First-principles data

* Ta8CN7 [Pm], -3% uniaxial strain along [100]: DFT (PBEsol) V/N 12.7 Å3/atom
* CoIn3 [P42/mnm], +0.75% (001) biaxial strain: PET-OMAD-S (machine-learned potential) elastic strain energy 0.822 meV atom⁻¹, mean biaxial stress (tension positive) 0.871 GPa
* half-Heusler TiCoAs: DFT (PBE) (remark: doubtful) hole effective mass (harmonic mean over directions) 0.714 m0
* CdMnO2 [R-3m], +0.75% (0001) biaxial strain: MACE-MPA-0 (machine-learned potential) (remark: not the ground state) V/N 12.7 Å3/atom
* MoPb2 [P6222]: DFT (PBE) V/N 22.6 Å3/atom
* delta-TiCu [P4/mmm], +3.6% uniaxial strain along [100]: r2SCAN meta-GGA calculated electronic band gap 0.00 eV
* TiSn2S5Se [P3m1], ε_[0001] = +0.75%, uniaxial: PBE+D3(BJ) elastic strain energy -0.020 meV atom⁻¹, uniaxial normal stress (compression negative) 0.228 GPa
* ordered Hg0.5Zn0.5S [P3m1]: DFT (PBE) wavenumber of the lowest-lying optical phonon at the Brillouin zone centre (negative if imaginary) 38.57 1/cm